DFT results

[rigid-ion Morse (force field)] orthorhombic ordered Ge₀.₅Si₀.₅O₂ (No. 31), under +4.5% shear between [001] and [100]: frequency of the lowest Γ-point optical mode (negative values denote imaginary frequencies) = 145.3 cm-1
[r2SCAN] SnSi2Ge3 (Imm2): frequency of the lowest Γ-point optical mode (negative values denote imaginary frequencies) = 73.40 cm-1
[PET-OMAD-S (machine-learned potential)] orthorhombic PbSi₃C₃Sn (No. 25): frequency of the lowest Γ-point optical mode (negative values denote imaginary frequencies) = 74.95 cm-1
[PBE] K2BrI (P4/mmm), +2.25% shear strain between [100] and [001]: frequency of the lowest Γ-point optical mode (negative values denote imaginary frequencies) = 26.18 cm-1, average high-frequency dielectric constant = 3.026
[r2SCAN] MgAgAs-type PtTiGe, +1% (111) biaxial strain: frequency of the lowest Γ-point optical mode (negative values denote imaginary frequencies) = 190.2 cm-1
[PBE+D3(BJ)] ReSSe (R3m): frequency of the lowest Γ-point optical mode (negative values denote imaginary frequencies) = 159.3 cm-1
[PBEsol] tetragonal PtRuBe₂ (No. 123): frequency of the lowest Γ-point optical mode (negative values denote imaginary frequencies) = 116.9 cm-1
[PBE] tetragonal ordered Ga₀.₅Al₀.₅P (No. 115), +0.8% strain applied along the [100] axis: frequency of the lowest Γ-point optical mode (negative values denote imaginary frequencies) = 123.0 cm-1, average high-frequency dielectric constant = 9.363, orientationally averaged refractive index in the long-wavelength limit = 3.060
[MACE-MPA-0 (machine-learned potential)] trigonal Ga₂NP (No. 156): frequency of the lowest Γ-point optical mode (negative values denote imaginary frequencies) = 89.60 cm-1
[GFN1-xTB (tight binding)] 4H-GeC, +1% (0001) biaxial strain: frequency of the lowest Γ-point optical mode (negative values denote imaginary frequencies) = 99.94 cm-1
[r2SCAN] α-PbF2 (Pnma): frequency of the lowest Γ-point optical mode (negative values denote imaginary frequencies) = 23.59 cm-1, average high-frequency dielectric constant = 3.434, orientationally averaged refractive index in the long-wavelength limit = 1.853 [experimental value: refractive index 1.847 (at 589 nm, 9-coordinate polymorph); PbF2 (phase not stated): electronic permittivity 3.08]
[LDA] Cu4In7Sn (P-43m): frequency of the lowest Γ-point optical mode (negative values denote imaginary frequencies) = 74.11 cm-1